First-principles data

HSE12+SOC run on tetragonal La2YGa in P4/mmm, no. 123, lattice fixed to that of La2YSn (remark: doubtful) finished: average DOS within approximately ±0.2 eV of the Fermi level = 0.693 states/eV per atom
PBEsol+SOC run on orthorhombic MoPt in Pmma, no. 51, sheared by +1.2% between the [010] and [001] axes finished: average DOS within approximately ±0.2 eV of the Fermi level = 0.773 states/eV per atom, mean Fermi velocity ⟨vF⟩ = 3.457 10⁵ m/s
r²SCAN run on TiO3 in P6322, on the lattice of IrO3 finished: average DOS within approximately ±0.2 eV of the Fermi level = 0.183 states/eV per atom, spin polarization around the Fermi energy = -100 %
optPBE-vdW run on CaPdZn in Imma finished: average DOS within approximately ±0.2 eV of the Fermi level = 0.543 states/eV per atom
mBEEF run on orthorhombic CoBiS in Pmn21, no. 31 finished: average DOS within approximately ±0.2 eV of the Fermi level = 0.223 states/eV per atom
SOGGA run on monoclinic Ba4AgAs in P2/m, no. 10 finished: average DOS within approximately ±0.2 eV of the Fermi level = 1.070 states/eV per atom
DFT-LDA run on ZrPt2Cu in I4/mmm finished: average DOS within approximately ±0.2 eV of the Fermi level = 0.392 states/eV per atom, mean Fermi velocity ⟨vF⟩ = 5.433 10⁵ m/s
GGA-PBEsol run on tetragonal Ti2Se in P4/nmm, no. 129 finished: average DOS within approximately ±0.2 eV of the Fermi level = 0.827 states/eV per atom, intraband plasma frequency ωp (isotropic average) = 2.095 eV, intraband plasma energy for polarisation parallel to the basal plane = 2.337 eV, ħω_p,c = 1.499 eV, direction-averaged ρλ = 32.91 10⁻¹⁶ Ω m², ρλ perpendicular to the c-axis = 26.26 10⁻¹⁶ Ω m²
GGA-PBEsol run on tetragonal AuInSb2 in P4/mmm, no. 123 finished: average DOS within approximately ±0.2 eV of the Fermi level = 0.503 states/eV per atom, elastic constant C11 = 43.41 GPa, elastic constant C12 = 63.44 GPa, elastic constant C13 = 42.84 GPa, elastic constant C33 = 48.52 GPa, elastic constant C44 = 6.73 GPa
vdW-DF3-opt1 run on hexagonal ZrNi2Al in P63/mmc, no. 194 finished: average DOS within approximately ±0.2 eV of the Fermi level = 0.707 states/eV per atom
LAK run on VPt in P4/mmm, -1% biaxial strain in the (001) plane finished: average DOS within approximately ±0.2 eV of the Fermi level = 0.608 states/eV per atom, mean Fermi velocity ⟨vF⟩ = 5.035 10⁵ m/s, E_strain = 4.874 meV per atom, direction-averaged in-plane stress σip (positive for tension) = -5.086 GPa
AM05+SOC run on tetragonal HfTiWPd in P4mm, no. 99, lattice fixed to that of HfTiNbPd finished: average DOS within approximately ±0.2 eV of the Fermi level = 0.745 states/eV per atom, mean Fermi velocity ⟨vF⟩ = 3.590 10⁵ m/s
r2SCAN+SOC run on Zr2NbMo5 in C2/m, on the lattice of Ti2NbMo5 finished: average DOS within approximately ±0.2 eV of the Fermi level = 0.776 states/eV per atom
r²SCAN run on RuPt2Al4 in R-3m, +1% uniaxial strain along [0001] finished: average DOS within approximately ±0.2 eV of the Fermi level = 0.247 states/eV per atom, E_strain = 1.106 meV per atom, uniaxial tensile stress (negative in compression) = 2.355 GPa
r²SCAN run on ZrCo2P2 in P-3m1, +3% uniaxial strain along [11-20] finished: average DOS within approximately ±0.2 eV of the Fermi level = 0.803 states/eV per atom, E_strain = 7.812 meV per atom, uniaxial tensile stress (negative in compression) = 6.113 GPa
GGA-PBEsol run on hexagonal MoWN2 in P-6m2, no. 187 finished: average DOS within approximately ±0.2 eV of the Fermi level = 0.664 states/eV per atom, mean Fermi velocity ⟨vF⟩ = 4.756 10⁵ m/s